Calculated properties

At the r2SCAN meta-GGA level, AgCdAlTeSe2 (C2221) shows a computed minimum direct band gap of 1.29 eV. At the Boltzmann equation in PET-MAD, on a structure that the potential relaxed and DFT didn't level, spinel zinc cobaltite (temperature: 300) shows a coherence fraction κC/κL at room temperature (MLIP, BTE) of 1.45 %, a τ_4ph⁻¹/τ_tot⁻¹ for heat-carrying phonons at room temperature (machine-learned potential, Boltzmann equation) of 4.1 %, a Λ50 at room temperature (phonon BTE, MLIP) of 174.3 nm, a κL along a at room temperature (MLIP, BTE) of 54.72 W/m·K, a BTE-calculated LTC along the b axis at room temperature using a machine-learning force field (MLFF) of 54.72 W/m·K and a c-axis κ_lat at room temperature from Boltzmann transport with a machine-learned force field of 54.72 W/m·K.